Within ωB97X-D3(BJ), gaseous SF3Cl (name: chlorotrifluorosulfur) is found to have a largest F–S–F bond angle of 173 °.